At the r2SCAN meta-GGA level, La₂Ni₂GeP in Amm2, orthorhombic shows an electronic density of states near the Fermi level (within about 0.4 eV) of 0.626 states/eV per atom.

At the HSE06 hybrid DFT level, HfNbCS in P6̄m2, hexagonal shows an electronic density of states near the Fermi level (within about 0.4 eV) of 0.278 states/eV per atom.

According to GGA-PBEsol, TaCu₃Zn₂ in P4/mmm, tetragonal has an electronic density of states near the Fermi level (within about 0.4 eV) of 0.409 states/eV per atom.

At the r2SCAN+D3(BJ) level, a neutral Sr vacancy in Sr2Zn4AlGe3 in P-4m2 (30-atom cell) shows an electronic density of states near the Fermi level (within about 0.4 eV) of 0.239 states/eV per atom.

At the GGA-PBEsol level, NaLi₃B₄C₄ in P6̄m2, hexagonal shows an electronic density of states near the Fermi level (within about 0.4 eV) of 0.050 states/eV per atom, a G_Hill of 112.2 GPa, a Young's modulus (Voigt–Reuss–Hill average) of 269.6 GPa, an elastic stiffness constant C11 of 596.0 GPa, an elastic stiffness constant C12 of 89.21 GPa and an elastic stiffness constant C13 of -2.20 GPa.

According to PBEsol+U, rock-salt TiN in Fm-3m has an electronic density of states near the Fermi level (within about 0.4 eV) of 0.396 states/eV per atom.

At the DFT-LDA level, Ta₄Pt in I4/m, tetragonal shows an electronic density of states near the Fermi level (within about 0.4 eV) of 0.772 states/eV per atom.

At the r2SCAN meta-GGA level, V3Mo5N8 in P-3m1 shows an electronic density of states near the Fermi level (within about 0.4 eV) of 0.476 states/eV per atom.